With PBEsol, we obtain for TiMn2B6 (R-3m) an electronic DOS in a window of about ±0.2 eV centered on the Fermi energy of 0.427 states/eV per atom, a spin polarization P close to the Fermi level of -0.04 % and a maximum spin magnetic moment on a single atom of 1.606 μB.
Calculations on MnPt5Ni6 (P4/mmm) with r2SCAN (remark: doubtful: two programs disagree under PBEsol) yield a net magnetization of 0.90 μB/atom.
Experiment gives Co (Fm-3m) a bulk modulus of 187 GPa (fcc). Calculations on beta-cobalt with PBEsol (remark: doubtful) yield a bulk elastic modulus of 240 GPa.
Calculations on TaVO4 (Cmmm) (on the lattice of TaNbO4) with PBEsol yield an average nearest-neighbor distance ⟨dNN⟩ of 2.002 Å and a mean V-site bond distance (CN = 6) of 2.038 Å.
With GFN1-xTB (tight binding), we obtain for RuCo2NiSi8 (C2/m) ((010) in-plane biaxial strain of -1%) a volume of 14.4 Å3/atom.
With r2SCAN+SOC, we obtain for KBiO2 (R-3m) a calculated Eg^dir of 1.730 eV.
As measured, unstrained AlN (P63mc) has a static permittivity of 9 (approximate). Calculations on aluminum nitride (AlN) ([11-20] axis strained uniaxially by -1.6%) with PBEsol yield an ε(0) of 8.5.
Calculations on simple cubic antimony (at a pressure of 6 GPa) with r2SCAN yield a mean carrier speed at the Fermi energy of 17.09 10⁵ m/s.
Calculations on Au2InSn2Sb (P-4m2) with MACE-MPA-0 (machine-learned potential) yield a lowest zone-center optical phonon frequency (negative if imaginary) of 33.87 cm-1.
Calculations on Rb2ScAgBr6 (P4/mmm) (ordered P4/mmm structure with 33% unlike-atom pairs) with TPSS (remark: doubtful: it includes the strain energy of another functional's geometry) yield an energy per atom referenced to the Fm-3m atomic arrangement of 43.89 meV per atom.
With PBE, we obtain for HfTi2O6 (C2) (remark: doubtful: it includes the strain energy of another functional's geometry) a formation energy per atom of -3.10 eV/atom.
Calculations on Pd5CuSn2 (Pmm2) with MACE-MPA-0 (machine-learned potential) (remark: without LO-TO splitting) yield a highest-frequency Γ mode without LO–TO splitting of 184 cm-1.
With rev-vdW-DF2, we obtain for Sn2CGe (P-6m2) a formation energy per atom of 1.31 eV/atom.
With MACE-MPA-0 (machine-learned potential), we obtain for Ge5Si (P3m1) (under biaxial strain of +2.25% in the (11-20) plane, other dimensions fixed) an E(ε) − E(0) of 12.28 meV per atom and an average of the two in-plane principal stresses (tension taken as positive) of 3.602 GPa.
Calculations on Gd2Pd2Ge (Fdd2) with PBE+U yield a volume of 21.4 Å3/atom.
With PBEsol, we obtain for AlGa3O6 (Cm) a VRH shear modulus G of 78.18 GPa, a Young's modulus (Voigt–Reuss–Hill average) of 204.1 GPa, a Voigt-Reuss-Hill Poisson ratio ν_VRH of 0.305, a polycrystalline longitudinal sound velocity of 7.228 km/s and a transverse sound velocity vt of the polycrystalline aggregate of 3.825 km/s.